DFT results

transition-state theory on r2SCAN+rVV10 (no better than guessing on published processes) predicts that the initial uptake of bis(cyclopentadienyl)dimethylhafnium after the inhibitor bis(dimethylamino)dimethylsilane (100 Pa; a layer with a one-molecule gap in each cell wherever it stays) on clean W(110) compared with amorphous SiO2 with an OH density of 4.1 nm⁻² (precursor at 10 Pa) (remark: this method missed its lab check on sticking probabilities; first steps on ideal surfaces, not a film's selectivity; one patch of a glass that a learned potential made; the slab has a lower form; this approach missed its lab check on selectivity; uptake on SiO2 is rough; uptake on W(110) is rough) has a base-10 logarithm of the uptake rate on W(110) relative to SiO2 at 150 °C of 6.2.